Calculations on AlLu2Ni2 (Immm) with r2SCAN with spin–orbit coupling + Boltzmann transport (remark: the same calculation in r2SCAN missed its lab check) yield a phonon-limited resistivity at 673 K (along a) of 26.7 μΩ cm, a phonon-limited resistivity at 673 K (along b) of 113 μΩ cm, a phonon-limited resistivity at 673 K (along c) of 57.0 μΩ cm and a phonon-limited resistivity at 673 K (averaged over directions) of 46.9 μΩ cm.

With PBEsol + Boltzmann transport, we obtain for D1a Ni4W (remark: the same calculation in r2SCAN missed its lab check) a phonon-limited resistivity at 673 K (along a) of 72.8 μΩ cm, a phonon-limited resistivity at 673 K (along c) of 46.7 μΩ cm and a phonon-limited resistivity at 673 K (averaged over directions) of 61.3 μΩ cm.

Calculations on monoclinic CoGe with RPBE + Boltzmann transport (remark: the same calculation in r2SCAN missed its lab check) yield a phonon-limited resistivity at 673 K (xx, along a) of 138 μΩ cm, a phonon-limited resistivity at 673 K (yy, along b) of 17.8 μΩ cm, a phonon-limited resistivity at 673 K (zz) of 106 μΩ cm, a phonon-limited resistivity at 673 K (xz) of 5.98 μΩ cm and a phonon-limited resistivity at 673 K (averaged over directions) of 41.2 μΩ cm.

With r2SCAN with spin–orbit coupling + Boltzmann transport, we obtain for LiRh3 (Imm2) (remark: the same calculation in r2SCAN missed its lab check) a phonon-limited resistivity at 673 K (along a) of 18.0 μΩ cm, a phonon-limited resistivity at 673 K (along b) of 47.3 μΩ cm, a phonon-limited resistivity at 673 K (along c) of 29.5 μΩ cm and a phonon-limited resistivity at 673 K (averaged over directions) of 27.1 μΩ cm.